Calculated properties

Hf3TiSe6Te2 (P2/m) by HSE06+D3(BJ) => density of states within about 0.4 eV of the Fermi level 0.169 states/eV per atom
MoS$_{8}$WZr$_{2}$ (Pmm2), Se$_{\mathrm{S}}$ (next to 2 Mo and 1 Zr), 1 out of 16 by r2SCAN+D3(BJ) => density of states within about 0.4 eV of the Fermi level 0.500 states/eV per atom
WC-type NbN (P-6m2) by AM05 => density of states within about 0.4 eV of the Fermi level 0.158 states/eV per atom
Al$_{2}$Co$_{2}$IrMn$_{2}$Pt (P$\bar{4}$m2) by r²SCAN => density of states within about 0.4 eV of the Fermi level 0.417 states/eV per atom, spin polarisation near the Fermi level 34.14 %, largest spin moment on one atom 3.473 μB
As$_{4}$Co$_{3}$La$_{2}$Pt (P$\bar{4}$m2), neutral v$_{\mathrm{Co}}$ (4-fold site), 30 atoms per supercell by GGA-PBEsol => density of states within about 0.4 eV of the Fermi level 0.539 states/eV per atom, spin polarisation near the Fermi level -4.56 %, net spin moment of the cell 2.254 μB, largest spin moment on one atom 1.077 μB
AgCu$_{2}$Hf$_{2}$Pd (I4/mmm) by WC => density of states within about 0.4 eV of the Fermi level 0.396 states/eV per atom
Al$_{3}$Co$_{6}$Ni$_{2}$Pt (P$\bar{1}$), Pd$_{\mathrm{Ni}}$, 1 out of 4 by DFT-LDA => density of states within about 0.4 eV of the Fermi level 1.208 states/eV per atom, spin polarisation near the Fermi level -46.13 %, net spin moment of the cell 15.58 μB, largest spin moment on one atom 1.209 μB
HfNbAg2Ge4 (Imma) by HSE => density of states within about 0.4 eV of the Fermi level 0.182 states/eV per atom
MoSi$_{8}$V$_{2}$W (P2/m), Bi$_{\mathrm{Si}}$ (next to 1 Mo, 5 Si, 2 V and 2 W), 1 out of 16 by r²SCAN => density of states within about 0.4 eV of the Fermi level 0.293 states/eV per atom
Ga$_{7}$PdY$_{2}$ (P$\bar{4}$m2) by optB88-vdW => density of states within about 0.4 eV of the Fermi level 0.324 states/eV per atom
Sc3Cu6Ga5 (C2/m), neutral Sc interstitial, 28-atom cell by HISS => density of states within about 0.4 eV of the Fermi level 0.310 states/eV per atom
CuSeY$_{2}$ (P2$_{1}$/m), neutral v$_{\mathrm{Se}}$, 32 atoms per supercell by GGA-PBEsol => density of states within about 0.4 eV of the Fermi level 0.729 states/eV per atom
AsSc$_{4}$Te$_{4}$ (C2/m), neutral v$_{\mathrm{Te}}$ (5-fold site), 27 atoms per supercell by r2SCAN+SOC => density of states within about 0.4 eV of the Fermi level 0.449 states/eV per atom
InIr$_{2}$Sc$_{4}$ (R$\bar{3}$m), neutral v$_{\mathrm{Sc}}$ (10-fold site), 49 atoms per supercell by HSE => density of states within about 0.4 eV of the Fermi level 0.464 states/eV per atom
CsCl-type ruthenium monoaluminide, Y$_{\mathrm{Ru}}$, 1 out of 16 by OFR2 => density of states within about 0.4 eV of the Fermi level 0.753 states/eV per atom
CrHf$_{2}$N$_{6}$Zr$_{3}$ (P$\bar{3}$m1), Mo$_{\mathrm{Hf}}$, 1 out of 6 by HSE => density of states within about 0.4 eV of the Fermi level 0.211 states/eV per atom, spin polarisation near the Fermi level -7.72 %, largest spin moment on one atom 2.549 μB
As$_{2}$In$_{5}$Sb$_{3}$ (C2/m), neutral O$_{\mathrm{i}}$, 30 atoms per supercell by HSE => density of states within about 0.4 eV of the Fermi level 0.369 states/eV per atom
IrRh (Pmmn), neutral Ir$_{\mathrm{Rh}}$, 32 atoms per supercell by HSE12s => density of states within about 0.4 eV of the Fermi level 0.806 states/eV per atom
HfTaSn2S8 (C2/m), In substituting for Sn, 1 in 4 by DFT-LDA => density of states within about 0.4 eV of the Fermi level 0.318 states/eV per atom
AgCu$_{4}$Ga$_{3}$Y$_{2}$ (P$\bar{4}$m2), neutral v$_{\mathrm{Ga}}$ (5-fold site), 30 atoms per supercell by DFT-LDA => density of states within about 0.4 eV of the Fermi level 0.544 states/eV per atom
Au$_{8}$Ge (I4/mmm), neutral Ge$_{\mathrm{Au}}$ (next to 11 Au and 1 Ge), 27 atoms per supercell by r2SCAN+SOC => density of states within about 0.4 eV of the Fermi level 0.333 states/eV per atom
Ge$_{2}$Hf$_{2}$Ni$_{4}$Si$_{2}$Zr (Imm2) by r2SCAN+rVV10 => density of states within about 0.4 eV of the Fermi level 0.355 states/eV per atom, energy of mixing from Zr3Ni4Ge2Si2 and Hf3Ni4Ge2Si2 in the Immm structure 7.051 meV/atom
Ni$_{12}$P$_{7}$Sc$_{2}$ (P$\bar{6}$), Ta$_{\mathrm{Sc}}$ (15-fold site), 1 out of 4 by HSEsol => density of states within about 0.4 eV of the Fermi level 0.296 states/eV per atom
C$_{6}$Nb$_{3}$Ru$_{4}$Ta (P1) by GGA-PBEsol => density of states within about 0.4 eV of the Fermi level 0.401 states/eV per atom, energy of mixing from Ru2Ta2C3 and Ru2Nb2C3 in the C2/m structure -0.570 meV/atom